{"compound": "Ca₂Zn₂GeSn", "space_group": "#187", "system": "in the unit cell of Sr₂Zn₂GeSn", "method": "HSE06", "density of states N(E) averaged over approximately EF ± 0.2 eV [states/eV per atom]": 0.193}